First-principles data

compound; symmetry; case; theory; remark; result
KLi2LaCl6; R3; -; MGGAC; doubtful; hole effective mass (harmonic mean over directions) 4.111 mₑ
WSnO₄; Pnna, orthorhombic; +3% [001]/[100] shear strain; DFT-r2SCAN; -; "hole effective mass (harmonic mean over directions) 1.721 mₑ; elastic strain energy 1.240 meV atom⁻¹; σ_shear 0.980 GPa"
Ag₂PbHfO₄; P6̄m2, hexagonal; -; DFT-r2SCAN; -; hole effective mass (harmonic mean over directions) 0.630 mₑ
2H-YCuO2; P63/mmc; -2.4% biaxial strain in the (10-10) plane; DFT-HSE06; doubtful; hole effective mass (harmonic mean over directions) 2.461 mₑ
RuN₃O₃Br; P6₃mc, hexagonal; -; EV93; doubtful; hole effective mass (harmonic mean over directions) 2.593 mₑ
Sb₂Se₂S; R3m, rhombohedral; -; r²SCAN+rVV10; -; "hole effective mass (harmonic mean over directions) 0.678 mₑ; G_VRH 22.21 GPa; Hill-averaged Young's modulus 55.52 GPa; c11 93.41 GPa; c12 30.17 GPa"
C₆H₄BrAsO₂; P1, triclinic; under 2 GPa; rVV10; -; hole effective mass (harmonic mean over directions) 1.628 mₑ
LuI₃; P6₃/m, hexagonal; +1.8% [0001]/[112̄0] shear strain; PBEsol+D3(BJ); -; hole effective mass (harmonic mean over directions) 0.450 mₑ
Mg₂Zn₃Se₄Te; Imm2, orthorhombic; -; DFT-r2SCAN; doubtful; hole effective mass (harmonic mean over directions) 0.667 mₑ
FrAgSnCl₂F₄; C2, monoclinic; -; DFT-r2SCAN; doubtful; hole effective mass (harmonic mean over directions) 6.406 mₑ
Ge₂O₃; R3̄, rhombohedral; -; rev-vdW-DF2; -; hole effective mass (harmonic mean over directions) 0.843 mₑ
CaZn7O8; P3m1; -; DFT-PBEsol; -; hole effective mass (harmonic mean over directions) 0.575 mₑ
Na₂PtC₆N₆; P3̄1m, trigonal; under biaxial strain of +1.5% in the (0001) plane; DFT-r2SCAN; doubtful; hole effective mass (harmonic mean over directions) 4.061 mₑ
Mg₂SnSiAs₄; I4̄, tetragonal; ε_biax = +2% in the (100) plane, all other strains zero; DFT-PBEsol; -; "hole effective mass (harmonic mean over directions) 0.183 mₑ; median energy of optical excitations 3.331 eV; elastic strain energy 7.406 meV atom⁻¹; average in-plane stress (σ_xx + σ_yy)/2 (tensile > 0) 2.260 GPa"
NaNbO₃; Pm3̄m, cubic; under 2 GPa; r²SCAN+D3(BJ); doubtful; hole effective mass (harmonic mean over directions) 1.568 mₑ
OsTlBr₆; R3̄m, rhombohedral; -; DFT-PBEsol; -; "hole effective mass (harmonic mean over directions) 1.187 mₑ; maximum local spin moment 1.605 Bohr magnetons"
C₁₀H₄N₂S₂; P2₁/c, monoclinic; under biaxial strain of +2% in the (010) plane; r²SCAN+D3(BJ); -; hole effective mass (harmonic mean over directions) 2.658 mₑ
Rb₂K₂ZnP₂; R3̄m, rhombohedral; -; DFT-PBEsol; doubtful; hole effective mass (harmonic mean over directions) 2.126 mₑ
Al₄As₃Sb; I4̄2m, tetragonal; -; DFT-PBEsol; -; "hole effective mass (harmonic mean over directions) 0.209 mₑ; G_VRH 36.08 GPa; Hill-averaged Young's modulus 91.64 GPa; Γ-point frequency of the computational cell's topmost phonon branch 370.9 cm^-1; median energy of optical excitations 3.967 eV; total-energy difference E − E(ordered P4̄m2) -1.810 meV atom⁻¹"
InGa₃P₄; P3m1, trigonal; under biaxial strain of -1% in the (101̄0) plane; r²SCAN+rVV10; -; "hole effective mass (harmonic mean over directions) 0.314 mₑ; elastic strain energy 2.613 meV atom⁻¹; average in-plane stress (σ_xx + σ_yy)/2 (tensile > 0) -1.859 GPa"
CuAlTe2; I-42d; -1.5% uniaxial strain along [001]; PBEsol+D3; -; hole effective mass (harmonic mean over directions) 0.250 mₑ
hexagonal La₂O₃; -; +3.6% [0001]/[11̄00] shear strain; DFT-HSE06; doubtful; hole effective mass (harmonic mean over directions) 1.528 mₑ
Mg₄CoSTe₄; I4̄, tetragonal; -; mBEEF; doubtful; hole effective mass (harmonic mean over directions) 0.619 mₑ
InAl₄Sb₂As₃; I4̄m2, tetragonal; -; DFT-r2SCAN; -; "hole effective mass (harmonic mean over directions) 0.203 mₑ; G_VRH 36.01 GPa; Hill-averaged Young's modulus 90.73 GPa; c11 118.1 GPa; c12 24.43 GPa"
Zn8SeTe7; Pmm2; -; vdW-DF; -; hole effective mass (harmonic mean over directions) 0.237 mₑ
BaCrO₄; I4₁/a, tetragonal; uniaxial strain ∥ [100]: -1%; DFT-r2SCAN; doubtful; hole effective mass (harmonic mean over directions) 2.424 mₑ
BaSrHfS₄; Cmmm, orthorhombic; -; r²SCAN+SOC; doubtful; hole effective mass (harmonic mean over directions) 0.879 mₑ
Cs2TaOI5; I4mm; -; DFT-r2SCAN; -; hole effective mass (harmonic mean over directions) 0.884 mₑ
KBeP; P6₃/mmc, hexagonal; -; revTPSS; -; hole effective mass (harmonic mean over directions) 0.418 mₑ
Sr₃CaMg₄O₈; Pm, monoclinic; -; DFT-PBEsol; -; hole effective mass (harmonic mean over directions) 1.122 mₑ
Pb₄Cd₂O₄BrCl₃; P1, triclinic; under biaxial strain of +0.75% in the (010) plane; r²SCAN+rVV10+SOC; -; hole effective mass (harmonic mean over directions) 1.329 mₑ
Cs₄Mg₂Cd₂Sb₃P; Fmm2, orthorhombic; under 1.5 GPa; DFT-PBEsol; doubtful: the gap is so narrow that the bands may be inverted; hole effective mass (harmonic mean over directions) 0.379 mₑ